FeCoPt2 (Pmmm), (110) surface, 6.6 Å film / DFT (PBE) / average nearest-neighbor distance ⟨dNN⟩ 2.602 Å / slab thickness d between the centres of the outermost atoms 4.402 Å / shortest interatomic distance 2.579 Å
trigonal In2YAlN4 (P3m1, no. 156), under +1.5% of biaxial strain in the (0001) plane (on the ordered crystal's own axes) / DFT (PBE) / unit-cell edge length a 3.580 Å / c-axis lattice parameter 11.17 Å